DFT results

hydroxylated α-cristobalite SiO2(101) (single silanols, 4.9 OH/nm²), C atom (in C4H12NO3Si; bonded to 3 H and O) of the adsorbed product of the step O-SiMe2(NMe2)* + O3 → O-SiMe(NMe2)(OOOMe)* (earlier: SiMe2(NMe2)2 binds at O-H and loses NMe2 as HNMe2), θ = 0.61 nm⁻²; HSE06 ΔSCF on r²SCAN+rVV10 geometries (remark: not checked against measurements; the product may have lower forms); C 1s core-electron binding energy shift (ΔCEBE) from C with 3 H and one Si as bonded neighbors in an isolated Me2Si(NMe2)2 molecule: 2.04 eV